WC-type tantalum monoarsenide(11-20), 6.8 Å film
functional: PBEsol
average distance from each atom to its closest neighbor: 2.560 angstrom
film thickness (nucleus to nucleus): 5.703 angstrom
shortest interatomic contact: 2.530 angstrom

HfTaTe4 in P2/m, sheet, 1 layer
functional: r²SCAN+D3(BJ)
average distance from each atom to its closest neighbor: 2.822 angstrom
height difference Δz between the highest and lowest atoms: 3.584 angstrom
cell length a: 3.823 angstrom
length of lattice vector b: 6.628 angstrom

SnSSe in P63mc, #186, atomically thin sheet, 2 layers
functional: r²SCAN+D3(BJ)
average distance from each atom to its closest neighbor: 2.627 angstrom
height difference Δz between the highest and lowest atoms: 9.130 angstrom
average interlayer spacing: 6.091 angstrom

FeB-type zirconium monogermanide(100), 7.1 Å film
functional: PBE
average distance from each atom to its closest neighbor: 2.669 angstrom
film thickness (nucleus to nucleus): 5.312 angstrom
shortest interatomic contact: 2.630 angstrom